| Compound | Space group | System | Theory | Remark | Result |
|---|---|---|---|---|---|
| Cu9Ga2Zn | P4/mmm, tetragonal | neutral v_Cu center (site 4 of 4), supercell of 48 atoms | SG4 | - | density of states within about 0.4 eV of the Fermi level 0.294 states/eV per atom |
| MgPd4Pt(010) slab | Cmmm, orthorhombic | 5.8 Å slab | SOGGA | - | density of states within about 0.2 eV of the Fermi level 1.252 states/eV per atom |
| AlCoIrMg | F-43m, cubic | - | DFT (PBEsol) | - | volume 13.1 Å³/atom |
| M-type lutetium orthotantalate | C2/c, monoclinic | Mn_Ta center, on 1 of 4 sublattice sites | BEEF-vdW | - | net spin moment of the cell 1.999 μB; largest spin moment on one atom 1.671 μB |
| Cu5In(10-10) slab | P-62m, hexagonal | 4.0 Å slab | SG4 | - | density of states within about 0.2 eV of the Fermi level 0.364 states/eV per atom |
| F2OSb2Sr2Zr2(100) slab | I4/mmm, tetragonal | 8.6 Å slab | r2SCAN meta-GGA | - | mean distance to the nearest neighbour 2.415 Å; distance between the film's outermost nuclei 7.323 Å; shortest distance between two atoms 2.084 Å |
| CNSc4Se2 | P2/m, monoclinic | neutral N_C center, supercell of 32 atoms | r²SCAN+SOC | - | density of states within about 0.4 eV of the Fermi level 0.313 states/eV per atom |
| O8SrV3(110) slab | C2/m, monoclinic | 14.0 Å slab | HISS | - | electron affinity 3.90 eV |
| InAlTe3 | P21/c | (001) surface, 11.1 Å film | DFT (PBEsol) | - | surface energy 0.36 J/m2 |
| Zr6FeSb2 | P31m | Sc substituting for Zr (14-fold site), 1 in 18 | MS-PBEl | doubtful: it includes the strain energy of another functional's geometry | substitution energy 0.19 eV |
| As3GaIn3P(010) slab | Cm, monoclinic | 4.2 Å slab | r2SCAN meta-GGA | - | calculated band gap 1.95 eV |
| Fe6Ge6Zr | P6/mmm, hexagonal | neutral Fe_Ge center (site 2 of 3), 39-atom host supercell, chemical potentials taken from the elemental phases | optPBE-vdW | not the ground state; doubtful: it includes the strain energy of another functional's geometry | formation energy 0.51 eV |